DFT results

4H-SiC, silicon-site zinc (ZnSi), polytype 4H, site Si(h), charge state 0, 2 unpaired e⁻, defect conc. 1E20/cm³ / HSE06 (partly with r²SCAN force constants) + T-matrix and Boltzmann transport (remark: the same calculation in r2SCAN missed its lab check; leaves out scattering by the defect's spin or reorientation; rough, as its electronic state depends on the k-points) / lattice thermal conductivity perpendicular to the c axis at room temperature: 175 W/m·K / c-axis lattice thermal conductivity κL at room temperature: 157 W/m·K
zinc-blende GeSi [F-43m], Al on Si's site, ordered model, charge -1, no free-carrier scattering, 1e20 defects/cm³ / r²SCAN + T-matrix and Boltzmann transport (remark: this method missed its lab check on dopants that give free carriers; the change in the bonds probably reaches beyond the atoms calculated; the real, disordered material conducts heat much less well) / lattice thermal conductivity κL at room temperature for a boundary mean free path of 20 nm: 9.44 W/m·K / lattice thermal conductivity κL at room temperature for a boundary mean free path of 100 nm: 23.6 W/m·K / lattice thermal conductivity κL at room temperature for a boundary mean free path of 1000 nm: 53.8 W/m·K